Relaxed structures from a DFT study of Fe on Al's site at the perfect basal screw dislocation in AlN (P63mc)

They can include metastable forms and reference structures, such as a clean host or a free molecule. Learned potentials proposed many of the starting structures, and made any amorphous part.

The defect in the perfect supercell (Al287FeN288, charge +1, net moment 4 μB), relaxed in r2SCAN:
576
Lattice="16.144 -14.9349 0 16.144 14.9349 0 0 0 12.4276" pbc="T T T"
Al 14.337 -12.462 0
N 14.35 -10.569 0
N 19.722 -10.591 0
Al 12.553 -9.973 0
Al 17.938 -9.972 0
N 12.56 -8.076 0
N 17.938 -8.083 0
N 23.316 -8.076 0
Al 8.973 -7.484 0
Al 14.353 -7.486 0
Al 19.731 -7.481 0
N 8.973 -5.584 0
N 14.355 -5.588 0
N 19.73 -5.586 0
N 25.108 -5.585 0
Al 7.182 -4.996 0
Al 12.561 -4.995 0
Al 17.938 -4.99 0
Al 23.314 -4.995 0
N 7.18 -3.094 0
N 12.561 -3.096 0
N 17.937 -3.093 0
N 23.314 -3.095 0
N 28.695 -3.095 0
Al 3.597 -2.528 0.001
Al 8.978 -2.507 0
Al 14.354 -2.503 0
Al 19.73 -2.501 0
Al 25.106 -2.506 0
N 3.627 -0.59 0.001
N 8.975 -0.607 0
N 14.353 -0.603 0
N 19.731 -0.602 0
N 25.108 -0.606 0
N 30.485 -0.608 0
Al 7.186 -0.019 0
Al 12.561 -0.014 0
Al 17.938 -0.011 0
Al 23.314 -0.014 0
Al 28.683 -0.019 0
N 7.177 1.88 0
N 12.558 1.886 0
N 17.937 1.89 0
N 23.317 1.886 0
N 28.696 1.88 0
Al 3.64 2.456 -0.001
Al 8.975 2.472 0
Al 14.352 2.477 0
Al 19.731 2.478 0
Al 25.109 2.474 0
N 8.968 4.371 0
N 14.35 4.378 0
N 19.731 4.38 0
N 25.113 4.374 0
Al 7.177 4.962 0
Al 12.556 4.964 0
Al 17.938 4.968 0
Al 23.319 4.964 0
N 12.555 6.865 0
N 17.938 6.872 0
N 23.322 6.865 0
Al 8.966 7.451 0
Al 14.347 7.453 0
Al 19.733 7.455 0
N 14.347 9.358 0
N 19.732 9.363 0
Al 12.548 9.938 0
Al 17.938 9.936 0
N 17.938 11.86 0
Al 14.338 12.425 0
N 17.046 -10.592 1.544
N 15.238 -13.059 1.554
Al 17.015 -12.48 1.596
N 11.661 -10.565 1.553
Al 15.244 -9.978 1.552
Al 20.629 -9.978 1.557
N 9.869 -8.073 1.553
N 15.253 -8.083 1.553
N 20.624 -8.083 1.55
Al 11.662 -7.484 1.553
Al 17.041 -7.481 1.553
Al 22.42 -7.485 1.553
N 6.281 -5.58 1.554
N 11.664 -5.585 1.553
N 17.043 -5.586 1.553
N 22.418 -5.587 1.553
Al 9.871 -4.996 1.554
Al 15.249 -4.992 1.553
Al 20.626 -4.992 1.554
Al 26.003 -4.996 1.554
N 4.488 -3.087 1.554
N 9.871 -3.096 1.554
N 15.249 -3.094 1.553
N 20.625 -3.094 1.553
N 26.004 -3.096 1.554
Al 6.291 -2.509 1.555
Al 11.666 -2.505 1.554
Al 17.042 -2.501 1.554
Al 22.418 -2.503 1.553
Al 27.795 -2.508 1.555
N 0.876 -0.592 1.586
N 6.289 -0.608 1.557
N 11.664 -0.606 1.553
N 17.042 -0.602 1.553
N 22.419 -0.604 1.553
N 27.797 -0.608 1.555
Al 4.511 -0.016 1.583
Al 9.873 -0.017 1.554
Al 15.249 -0.012 1.553
Al 20.626 -0.012 1.553
Al 26.001 -0.017 1.554
Al 31.352 -0.016 1.557
N 4.492 1.876 1.56
N 9.868 1.883 1.554
N 15.248 1.888 1.553
N 20.627 1.889 1.553
N 26.006 1.883 1.553
Al 6.294 2.472 1.557
Al 11.663 2.474 1.553
Al 17.041 2.478 1.553
Al 22.42 2.476 1.553
Al 27.796 2.472 1.554
N 6.276 4.368 1.552
N 11.659 4.375 1.553
N 17.041 4.38 1.553
N 22.422 4.377 1.553
Al 9.866 4.962 1.553
Al 15.247 4.966 1.553
Al 20.629 4.966 1.553
Al 26.009 4.962 1.554
N 9.862 6.861 1.553
N 15.246 6.87 1.553
N 20.63 6.87 1.553
Al 11.656 7.451 1.554
Al 17.04 7.454 1.554
Al 22.425 7.452 1.554
N 11.655 9.352 1.554
N 17.04 9.363 1.553
Al 15.241 9.938 1.555
Al 20.634 9.938 1.556
N 15.245 11.848 1.553
Al 17.035 12.407 1.56
N 17.942 -13.06 3.113
Al 14.338 -12.463 3.115
N 14.352 -10.568 3.106
N 19.732 -10.57 3.107
Al 12.555 -9.973 3.107
Al 17.941 -9.978 3.109
N 12.56 -8.076 3.106
N 17.936 -8.083 3.103
N 23.315 -8.076 3.106
Al 8.973 -7.484 3.107
Al 14.353 -7.485 3.107
Al 19.73 -7.486 3.106
N 8.974 -5.584 3.107
N 14.354 -5.587 3.106
N 19.73 -5.588 3.106
N 25.108 -5.585 3.107
Al 7.182 -4.997 3.108
Al 12.561 -4.995 3.107
Al 17.938 -4.992 3.107
Al 23.314 -4.995 3.107
N 7.18 -3.096 3.108
N 12.561 -3.096 3.107
N 17.937 -3.094 3.107
N 23.314 -3.095 3.107
N 28.695 -3.096 3.107
Al 3.594 -2.511 3.113
Al 8.977 -2.508 3.108
Al 14.354 -2.503 3.107
Al 19.73 -2.502 3.107
Al 25.106 -2.506 3.107
N 3.591 -0.609 3.111
N 8.976 -0.608 3.108
N 14.354 -0.604 3.107
N 19.73 -0.602 3.107
N 25.108 -0.606 3.107
N 30.484 -0.609 3.111
Al 1.808 -0.017 3.137
Al 7.189 -0.019 3.112
Al 12.561 -0.015 3.107
Al 17.938 -0.011 3.107
Al 23.314 -0.015 3.107
Al 28.686 -0.019 3.111
N 7.179 1.88 3.109
N 12.558 1.885 3.107
N 17.937 1.889 3.107
N 23.317 1.886 3.107
N 28.696 1.88 3.107
Al 3.594 2.473 3.114
Al 8.975 2.472 3.108
Al 14.352 2.476 3.107
Al 19.731 2.478 3.107
Al 25.109 2.473 3.107
N 8.968 4.371 3.107
N 14.35 4.378 3.107
N 19.731 4.379 3.107
N 25.113 4.373 3.107
Al 7.176 4.962 3.108
Al 12.556 4.963 3.107
Al 17.938 4.966 3.107
Al 23.32 4.963 3.107
N 12.554 6.864 3.107
N 17.938 6.87 3.106
N 23.322 6.864 3.107
Al 8.966 7.451 3.107
Al 14.347 7.452 3.107
Al 19.733 7.453 3.107
N 14.347 9.355 3.107
N 19.732 9.358 3.107
Al 12.55 9.938 3.108
Al 17.938 9.937 3.11
N 17.939 11.847 3.107
Al 14.341 12.425 3.112
N 15.247 -13.056 4.66
Al 17.037 -12.463 4.669
N 11.661 -10.564 4.66
N 17.041 -10.569 4.659
Al 15.246 -9.973 4.661
Al 20.631 -9.973 4.662
N 9.869 -8.074 4.66
N 15.249 -8.077 4.66
N 20.626 -8.077 4.659
Al 11.663 -7.484 4.66
Al 17.041 -7.485 4.66
Al 22.42 -7.484 4.66
N 6.282 -5.583 4.66
N 11.665 -5.586 4.66
N 17.043 -5.587 4.659
N 22.419 -5.586 4.66
Al 9.872 -4.996 4.661
Al 15.249 -4.994 4.66
Al 20.626 -4.994 4.66
Al 26.004 -4.996 4.66
N 4.489 -3.095 4.661
N 9.871 -3.096 4.661
N 15.249 -3.095 4.66
N 20.625 -3.095 4.66
N 26.004 -3.096 4.66
Al 6.286 -2.51 4.662
Al 11.666 -2.506 4.66
Al 17.042 -2.502 4.66
Al 22.418 -2.504 4.66
Al 27.795 -2.508 4.661
N 0.894 -0.61 4.665
N 6.283 -0.609 4.661
N 11.665 -0.606 4.66
N 17.042 -0.603 4.66
N 22.419 -0.604 4.66
N 27.797 -0.608 4.662
Al 4.495 -0.021 4.668
Al 9.874 -0.017 4.661
Al 15.249 -0.013 4.66
Al 20.626 -0.013 4.66
Al 26.002 -0.017 4.661
Al 31.385 -0.02 4.663
N 4.487 1.878 4.661
N 9.869 1.883 4.661
N 15.248 1.888 4.66
N 20.627 1.888 4.66
N 26.007 1.883 4.66
Al 6.284 2.471 4.662
Al 11.663 2.474 4.66
Al 17.041 2.477 4.66
Al 22.42 2.475 4.66
Al 27.797 2.472 4.662
N 6.277 4.369 4.66
N 11.659 4.374 4.66
N 17.041 4.379 4.66
N 22.422 4.376 4.66
Al 9.866 4.962 4.66
Al 15.247 4.965 4.66
Al 20.629 4.965 4.66
Al 26.01 4.962 4.66
N 9.862 6.861 4.66
N 15.246 6.867 4.66
N 20.63 6.867 4.66
Al 11.656 7.451 4.66
Al 17.04 7.452 4.661
Al 22.425 7.451 4.661
N 11.655 9.351 4.66
N 17.04 9.356 4.66
Al 15.243 9.938 4.662
Al 20.634 9.937 4.662
N 15.245 11.841 4.661
Al 17.037 12.424 4.665
N 17.941 -13.057 6.213
Al 14.345 -12.465 6.214
N 14.351 -10.567 6.214
N 19.731 -10.567 6.214
Al 12.556 -9.974 6.214
Al 17.939 -9.973 6.213
N 12.56 -8.076 6.214
N 17.937 -8.078 6.214
N 23.315 -8.075 6.214
Al 8.973 -7.485 6.214
Al 14.352 -7.484 6.214
Al 19.731 -7.483 6.214
N 8.974 -5.585 6.214
N 14.354 -5.586 6.214
N 19.73 -5.586 6.214
N 25.108 -5.585 6.214
Al 7.181 -4.997 6.214
Al 12.561 -4.995 6.214
Al 17.938 -4.994 6.214
Al 23.315 -4.994 6.214
N 7.181 -3.096 6.214
N 12.561 -3.096 6.214
N 17.937 -3.095 6.214
N 23.314 -3.095 6.214
N 28.696 -3.096 6.214
Al 3.591 -2.511 6.214
Al 8.977 -2.508 6.214
Al 14.354 -2.504 6.214
Al 19.73 -2.503 6.214
Al 25.106 -2.506 6.214
N 3.588 -0.61 6.214
N 8.975 -0.607 6.214
N 14.354 -0.604 6.214
N 19.73 -0.603 6.214
N 25.107 -0.606 6.214
N 30.49 -0.608 6.214
Al 1.796 -0.021 6.214
Al 7.185 -0.019 6.214
Al 12.562 -0.015 6.214
Al 17.938 -0.012 6.214
Al 23.314 -0.015 6.214
Al 28.693 -0.019 6.214
N 7.178 1.88 6.214
N 12.559 1.885 6.214
N 17.937 1.889 6.214
N 23.316 1.885 6.214
N 28.698 1.88 6.214
Al 3.591 2.471 6.214
Al 8.974 2.472 6.214
Al 14.352 2.476 6.214
Al 19.731 2.477 6.214
Al 25.109 2.473 6.214
N 8.968 4.371 6.214
N 14.35 4.377 6.214
N 19.732 4.378 6.214
N 25.114 4.373 6.214
Al 7.176 4.962 6.214
Al 12.556 4.963 6.214
Al 17.938 4.965 6.214
Al 23.32 4.963 6.214
N 12.554 6.864 6.214
N 17.938 6.868 6.214
N 23.322 6.863 6.214
Al 8.966 7.451 6.214
Al 14.347 7.451 6.214
Al 19.733 7.451 6.214
N 14.347 9.353 6.214
N 19.733 9.354 6.214
Al 12.551 9.938 6.214
Al 17.939 9.937 6.214
N 17.939 11.839 6.214
Al 14.343 12.426 6.214
N 15.247 -13.056 7.767
Al 17.037 -12.463 7.757
N 11.661 -10.564 7.767
N 17.041 -10.568 7.768
Al 15.246 -9.973 7.766
Al 20.631 -9.973 7.765
N 9.869 -8.074 7.767
N 15.249 -8.077 7.767
N 20.626 -8.077 7.768
Al 11.663 -7.484 7.767
Al 17.041 -7.485 7.767
Al 22.42 -7.483 7.767
N 6.282 -5.583 7.767
N 11.665 -5.586 7.767
N 17.043 -5.587 7.768
N 22.419 -5.586 7.767
Al 9.872 -4.996 7.767
Al 15.249 -4.994 7.768
Al 20.626 -4.994 7.767
Al 26.004 -4.996 7.767
N 4.489 -3.095 7.767
N 9.871 -3.096 7.767
N 15.249 -3.095 7.768
N 20.625 -3.095 7.768
N 26.004 -3.096 7.767
Al 6.286 -2.51 7.766
Al 11.666 -2.506 7.767
Al 17.042 -2.502 7.767
Al 22.418 -2.504 7.767
Al 27.795 -2.508 7.766
N 0.894 -0.61 7.763
N 6.283 -0.609 7.766
N 11.665 -0.606 7.767
N 17.042 -0.603 7.767
N 22.419 -0.604 7.767
N 27.797 -0.608 7.766
Al 4.495 -0.021 7.76
Al 9.874 -0.017 7.766
Al 15.249 -0.013 7.767
Al 20.626 -0.013 7.767
Al 26.002 -0.017 7.766
Al 31.385 -0.02 7.764
N 4.488 1.878 7.766
N 9.869 1.883 7.767
N 15.248 1.888 7.767
N 20.627 1.888 7.767
N 26.007 1.883 7.767
Al 6.284 2.471 7.765
Al 11.663 2.474 7.767
Al 17.041 2.477 7.767
Al 22.42 2.475 7.767
Al 27.797 2.472 7.766
N 6.277 4.369 7.767
N 11.659 4.374 7.767
N 17.041 4.379 7.768
N 22.422 4.376 7.767
Al 9.866 4.962 7.767
Al 15.247 4.965 7.767
Al 20.629 4.965 7.767
Al 26.01 4.962 7.767
N 9.862 6.861 7.767
N 15.246 6.867 7.768
N 20.63 6.867 7.768
Al 11.656 7.451 7.767
Al 17.04 7.452 7.767
Al 22.425 7.451 7.767
N 11.655 9.351 7.767
N 17.04 9.356 7.768
Al 15.243 9.938 7.766
Al 20.633 9.937 7.766
N 15.245 11.841 7.767
Al 17.037 12.424 7.763
N 17.942 -13.059 9.313
Al 14.338 -12.463 9.312
N 14.352 -10.568 9.321
N 19.732 -10.569 9.32
Al 12.555 -9.973 9.32
Al 17.941 -9.978 9.318
N 12.56 -8.076 9.321
N 17.936 -8.083 9.324
N 23.315 -8.076 9.321
Al 8.973 -7.484 9.321
Al 14.352 -7.485 9.32
Al 19.73 -7.485 9.321
N 8.974 -5.584 9.321
N 14.354 -5.587 9.322
N 19.73 -5.588 9.322
N 25.108 -5.585 9.321
Al 7.182 -4.997 9.319
Al 12.561 -4.995 9.321
Al 17.938 -4.992 9.321
Al 23.314 -4.995 9.321
N 7.18 -3.096 9.32
N 12.561 -3.096 9.321
N 17.937 -3.094 9.321
N 23.314 -3.095 9.321
N 28.695 -3.096 9.321
Al 3.594 -2.51 9.315
Al 8.977 -2.508 9.32
Al 14.354 -2.503 9.321
Al 19.73 -2.502 9.321
Al 25.106 -2.506 9.32
N 3.591 -0.609 9.317
N 8.976 -0.608 9.32
N 14.354 -0.604 9.321
N 19.73 -0.602 9.321
N 25.108 -0.606 9.32
N 30.484 -0.609 9.316
Al 1.808 -0.016 9.29
Al 7.189 -0.019 9.315
Al 12.561 -0.015 9.321
Al 17.938 -0.011 9.321
Al 23.314 -0.015 9.32
Al 28.686 -0.019 9.317
N 7.179 1.88 9.318
N 12.558 1.886 9.321
N 17.937 1.889 9.321
N 23.317 1.886 9.321
N 28.696 1.88 9.32
Al 3.594 2.473 9.312
Al 8.976 2.472 9.319
Al 14.352 2.476 9.321
Al 19.731 2.478 9.321
Al 25.109 2.473 9.32
N 8.968 4.371 9.321
N 14.35 4.378 9.321
N 19.731 4.379 9.321
N 25.113 4.373 9.321
Al 7.176 4.962 9.32
Al 12.556 4.963 9.321
Al 17.938 4.967 9.321
Al 23.32 4.963 9.321
N 12.554 6.864 9.321
N 17.938 6.87 9.322
N 23.322 6.864 9.321
Al 8.966 7.451 9.321
Al 14.347 7.452 9.32
Al 19.733 7.453 9.32
N 14.347 9.355 9.321
N 19.732 9.358 9.321
Al 12.55 9.938 9.32
Al 17.938 9.938 9.318
N 17.939 11.848 9.322
Al 14.341 12.425 9.316
Al 17.014 -12.479 10.83
N 0.876 -0.59 10.843
Al 4.511 -0.015 10.845
N 15.238 -13.059 10.873
N 11.661 -10.565 10.874
N 17.046 -10.591 10.882
Al 15.243 -9.978 10.875
Al 20.63 -9.978 10.87
N 9.869 -8.073 10.874
N 15.252 -8.083 10.874
N 20.624 -8.083 10.877
Al 11.662 -7.484 10.874
Al 17.041 -7.481 10.874
Al 22.42 -7.485 10.875
N 6.281 -5.58 10.874
N 11.664 -5.585 10.874
N 17.043 -5.586 10.875
N 22.418 -5.587 10.874
Al 9.871 -4.996 10.874
Al 15.249 -4.992 10.874
Al 20.626 -4.992 10.874
Al 26.003 -4.996 10.874
N 4.487 -3.087 10.874
N 9.871 -3.096 10.874
N 15.249 -3.094 10.874
N 20.625 -3.094 10.874
N 26.004 -3.096 10.874
Al 6.291 -2.509 10.873
Al 11.666 -2.505 10.874
Al 17.042 -2.501 10.874
Al 22.418 -2.503 10.874
Al 27.795 -2.508 10.873
N 6.289 -0.608 10.871
N 11.664 -0.606 10.874
N 17.042 -0.602 10.874
N 22.419 -0.604 10.874
N 27.797 -0.608 10.873
Al 9.873 -0.017 10.874
Al 15.249 -0.012 10.874
Al 20.626 -0.012 10.874
Al 26.001 -0.017 10.874
Al 31.351 -0.015 10.87
N 4.492 1.876 10.867
N 9.868 1.883 10.874
N 15.248 1.888 10.874
N 20.627 1.889 10.874
N 26.006 1.883 10.874
Al 6.294 2.472 10.87
Al 11.663 2.474 10.874
Al 17.041 2.478 10.874
Al 22.42 2.476 10.874
Al 27.796 2.472 10.873
N 6.276 4.368 10.875
N 11.659 4.375 10.874
N 17.041 4.381 10.874
N 22.422 4.377 10.874
Al 9.866 4.962 10.874
Al 15.247 4.966 10.874
Al 20.629 4.966 10.874
Al 26.009 4.962 10.874
N 9.862 6.861 10.874
N 15.246 6.87 10.874
N 20.629 6.87 10.875
Al 11.656 7.451 10.874
Al 17.04 7.455 10.874
Al 22.425 7.452 10.874
N 11.655 9.352 10.874
N 17.04 9.363 10.875
Al 15.241 9.938 10.873
Al 20.634 9.938 10.873
N 15.245 11.848 10.874
Al 17.035 12.407 10.869
N 17.939 -13.109 12.425
Fe 1.796 -0.044 12.426
